DFT results

compound, system, method, remark, result
"bare Al(110) following oxygen adsorption, 6.7 × 10¹⁴ cm⁻² O added", "reaction O(g) → O(surface), simulation cell with a 0.90 nm² cross-section parallel to the surface", RPBE//r2SCAN+rVV10, "r2SCAN+rVV10 missed its lab check; a rebuilt layer, which a real surface needn't reach", average reaction energy from zero to this coverage -6.98 eV
"(2×1)-reconstructed Si(100) with OH/H-capped dimers (one of each per dimer, every OH on the same side of the row) after OH→Cl exchange of 2.5 per nm²", "reaction OH(surface) + 1/2 Cl2(g) → Cl(surface) + 1/2 O2(g) + 1/2 H2(g), simulation cell with a 1.18 nm² cross-section parallel to the surface", RPBE//r2SCAN+rVV10, r2SCAN+rVV10 missed its lab check on metals, average reaction energy from zero to this coverage 1.27 eV
"bare Cu(110) following iodine adsorption, 2.8 × 10¹⁴ cm⁻² I added", "reaction I(g) → I(surface), simulation cell with a 0.72 nm² cross-section parallel to the surface", RPBE//r2SCAN+rVV10, r2SCAN+rVV10 missed its lab check, average reaction energy from zero to this coverage -2.43 eV
"AlN(10-10), with one NH2 on each top Al and one H on each top N, after replacing 6.5 NH2 per nm² by Cl", "reaction NH2(surface) + 1/2 Cl2(g) → Cl(surface) + 1/2 N2(g) + H2(g), 0.93 nm² cell", RPBE//r2SCAN+rVV10, not checked against measurements, average reaction energy from zero to this coverage -0.87 eV
hydroxylated (0001) surface of α-Al2O3 (15.3 bridging OH per nm²) after OH-to-Cl exchange of 10.2 per nm², "reaction OH(surface) + 1/2 Cl2(g) → Cl(surface) + 1/2 O2(g) + 1/2 H2(g), simulation cell with a 1.37 nm² cross-section parallel to the surface", r2SCAN+rVV10, "not checked against measurements; a rebuilt layer, which a real surface needn't reach", average reaction energy from zero to this coverage 1.97 eV
rearranged NH2/NH-terminated amorphous Si3N4 after adsorption of 3.4 HF/nm², "reaction HF(g) → HF(surface, split or whole), simulation cell with a 1.16 nm² cross-section parallel to the surface", rev-vdW-DF2//r2SCAN+rVV10, "not checked against measurements; a rebuilt layer, which a real surface needn't reach; its edge-sharing tetrahedra may be unusually reactive; one patch of a glass that a learned potential made", average reaction energy from zero to this coverage -2.00 eV; mean differential reaction energy over the coverage step from 1.7 per nm² to this coverage -1.41 eV
"initially clean monoclinic HfO2(-111) with 0.8 × 10¹⁴ O atoms per cm² replaced, each by 2 Cl atoms", "reaction O(surface) + Cl2(g) → 2 Cl(surface) + 1/2 O2(g), simulation cell with a 1.31 nm² cross-section parallel to the surface", r2SCAN+rVV10, not checked against measurements, average reaction energy from zero to this coverage -1.86 eV
siloxane-bridged α-quartz SiO2(0001) with 1.4 HCl/nm² adsorbed on the bare surface, "reaction HCl(g) → HCl(surface, split or whole), simulation cell with a 1.44 nm² cross-section parallel to the surface", r2SCAN+rVV10, "not checked against measurements; a rebuilt layer, which a real surface needn't reach", average reaction energy from zero to this coverage -0.84 eV; mean differential reaction energy over the coverage step from 0.7 per nm² to this coverage -0.83 eV